Crystal, Symmetry, System, Theory, Result, experimental value
Ru2Ga3, I4/mmm, -, r2SCAN, lattice constant a 3.110 Å; lattice constant c 14.24 Å; density 9.914 g/cm³; mean distance to the nearest neighbour 2.576 Å; shortest distance from Ru to its first shell of neighbours 2.554 Å; longest distance from Ru to its first shell of neighbours 3.110 Å, -
ZrPd3Au2, Cmmm, +2% biaxial strain in the (001) plane, r2SCAN, lattice constant a 4.167 Å; lattice constant b 12.63 Å; lattice constant c 3.833 Å; density 13.24 g/cm³; mean distance to the nearest neighbour 2.814 Å; shortest distance from Pd to its first shell of neighbours 2.807 Å, -
LaAuSe2, Pnnm, -4.5% biaxial strain in the (010) plane, HSE06, lattice constant a 6.294 Å; lattice constant b 8.039 Å; lattice constant c 4.406 Å; density 7.356 g/cm³; mean distance to the nearest neighbour 2.577 Å; shortest distance from La to its first shell of neighbours 2.997 Å, -
AuInSn, Pmn2_1, -, r2SCAN, lattice constant a 3.425 Å; lattice constant b 6.604 Å; lattice constant c 6.539 Å; density 9.666 g/cm³; mean distance to the nearest neighbour 2.779 Å, -
Lu3HfPd4, Cm, +1.6% uniaxial strain along [001], r2SCAN, lattice constant a 7.040 Å; lattice constant b 8.939 Å; lattice constant c 5.459 Å; density 11.60 g/cm³; mean distance to the nearest neighbour 2.795 Å; shortest distance from Lu to its first shell of neighbours 2.794 Å, -
SrSnSeTe, Pmm2, -, HSE06, lattice constant a 4.462 Å; lattice constant b 6.334 Å; lattice constant c 4.755 Å; density 5.101 g/cm³; mean distance to the nearest neighbour 3.015 Å, -
Al3B2As4Sb, R3m, -, r2SCAN, lattice constant a 3.837 Å; lattice constant c 47.93 Å; density 4.272 g/cm³; mean distance to the nearest neighbour 2.274 Å, -
AlB3P2As2, P3m1, -, r2SCAN, lattice constant a 3.405 Å; lattice constant c 11.66 Å; density 3.846 g/cm³; mean distance to the nearest neighbour 2.059 Å, -
ordered In0.25Ga0.25Al0.5P0.5Sb0.5, P2, biaxially strained by +1.2% in the (001) plane, HSE06, lattice constant a 5.960 Å; lattice constant b 6.006 Å; lattice constant c 5.843 Å; density 4.319 g/cm³; mean distance to the nearest neighbour 2.508 Å; shortest distance from In to its first shell of neighbours 2.589 Å, -
delta-AuSn, P63/mmc, -, r2SCAN, lattice constant a 4.357 Å; lattice constant c 5.595 Å; density 11.39 g/cm³; mean distance to the nearest neighbour 2.838 Å, "a = 4.328 Å (NiAs type), density = 11.74 g/cm³ (δ, NiAs type)"
Nb4Rh4Sn3Sb, P-43m, biaxially strained by +1% in the (111) plane, r2SCAN, lattice constant a 6.190 Å; density 8.831 g/cm³; mean distance to the nearest neighbour 2.651 Å; shortest distance from Sn to its first shell of neighbours 2.679 Å; longest distance from Sn to its first shell of neighbours 2.693 Å; strain normal to the (111) plane -0.956 %, -
Ag2HgGeTe4, I-42m, -, r2SCAN, lattice constant a 6.376 Å; lattice constant c 12.71 Å; density 6.424 g/cm³; mean distance to the nearest neighbour 2.695 Å; shortest distance from Ag to its first shell of neighbours 2.765 Å; longest distance from Ag to its first shell of neighbours 2.765 Å, -
Y4N3, I4/mmm, -, r2SCAN, lattice constant a 4.917 Å; lattice constant c 9.833 Å; density 5.556 g/cm³; mean distance to the nearest neighbour 2.412 Å, -
Ga-III, I4/mmm, -, PBEsol, lattice constant a 2.823 Å; lattice constant c 4.451 Å; density 6.529 g/cm³; mean distance to the nearest neighbour 2.823 Å, Ga (Cmce): density = 5.904 g/cm³ (near STP)
CaMg5P4, P-3m1, -, r2SCAN, lattice constant a 4.187 Å; lattice constant c 13.49 Å; density 2.314 g/cm³; mean distance to the nearest neighbour 2.618 Å, -
Nb2Mo2CN3, P3m1, -, r2SCAN, lattice constant a 2.899 Å; lattice constant c 11.54 Å; density 8.535 g/cm³; mean distance to the nearest neighbour 2.177 Å, -